Simulation summary

r²SCAN on r²SCAN+rVV10 geometries gives a surface Mo atom (bonded to H and 10 Mo, and to Si of the adsorbate; level with the adsorbate-free surface's top heavy atom) beside the adsorbed product of the step SiHMe3 → SiMe3* + H* on uncovered (110) face of molybdenum (adsorbed at an areal density of 0.89/nm²) (remark: the product may have lower forms) a net Bader charge of the molybdenum atom in the ground state of 0.16 e and a q_Bader(Mo) with the core hole (hole charge included) of -0.31 e.